At the r2SCAN level, a Ga atom (with a share of the trapped electrons; neighbours O at 1.86, 1.89 and 1.92 Å; nearest metal Zn at 2.69 Å; 1.62 Å from the defect) at an O vacancy (charge 0; the missing O was bonded to 1 Ga and 3 Zn; nearest metals Ga at 1.6 Å, Zn at 1.8 Å, Zn at 1.8 Å, Zn at 3.1 Å and Ga at 3.4 Å) in InGaZnO4 quenched into the amorphous state at 3 K ps⁻¹ (remark: such values missed their lab check; a learned potential made the glass; the sign means little, as η is near 1) shows a quadrupole coupling C_Q of ⁷¹Ga of -15.2 MHz and a field-gradient asymmetry η of 0.93.